Calculated properties

| formula | space group | case | functional | result |
|---|---|---|---|---|
| MnFeRhGe | #216 | -2.4% equibiaxial strain in (111), other strain components zero | PBEsol+DMFT | largest lasting moment of a d shell in the paramagnet 3.353 μB; largest instantaneous moment of a d shell 3.548 μB |
| RuPtAg₂Al₄ | #99 | - | PBEsol+DMFT | largest lasting moment of a d shell in the paramagnet 0.047 μB; largest instantaneous moment of a d shell 1.353 μB; mass enhancement of the quasiparticles 1.025 |
| BaCoZn₃ | #221 | - | PBEsol+DMFT | largest lasting moment of a d shell in the paramagnet 0.109 μB; largest instantaneous moment of a d shell 1.275 μB; mass enhancement of the quasiparticles 1.158 |
| β-Zn₂V₂O₇ | - | - | PBEsol+DMFT | largest lasting moment of a d shell in the paramagnet 0.000 μB; largest instantaneous moment of a d shell 1.468 μB |
| Ta3NbFe4Co4Ga4 | P-43m | - | PBEsol+DMFT | largest lasting moment of a d shell in the paramagnet 0.564 μB; largest instantaneous moment of a d shell 1.748 μB; mass enhancement of the quasiparticles 1.832 |
| CoNiAs | #62 | - | PBEsol+DMFT | largest lasting moment of a d shell in the paramagnet 0.096 μB; largest instantaneous moment of a d shell 1.371 μB; mass enhancement of the quasiparticles 1.385 |
| ScMoN2 | R-3m | - | PBEsol+DMFT | largest lasting moment of a d shell in the paramagnet 0.189 μB; largest instantaneous moment of a d shell 1.720 μB; mass enhancement of the quasiparticles 1.188 |
| Sr₂Ag₂CoO₂Se₂ | #139 | - | PBEsol+DMFT | largest lasting moment of a d shell in the paramagnet 2.698 μB; largest instantaneous moment of a d shell 2.750 μB |
| La₂Cu₂O₅ | #84 | - | PBEsol+DMFT | largest lasting moment of a d shell in the paramagnet 0.792 μB; largest instantaneous moment of a d shell 0.924 μB |
| Fe₄Co₃Mn | #139 | - | PBEsol+DMFT | largest lasting moment of a d shell in the paramagnet 2.047 μB; largest instantaneous moment of a d shell 2.715 μB |
| T′-La2CuO4 | I4/mmm | +1.8% shear strain between [001] and [110] | PBEsol+DMFT | largest lasting moment of a d shell in the paramagnet 0.154 μB; largest instantaneous moment of a d shell 0.729 μB; mass enhancement of the quasiparticles 1.463 |
| W₆NiGa | #200 | - | PBEsol+DMFT | largest lasting moment of a d shell in the paramagnet 0.095 μB; largest instantaneous moment of a d shell 1.099 μB; mass enhancement of the quasiparticles 1.096 |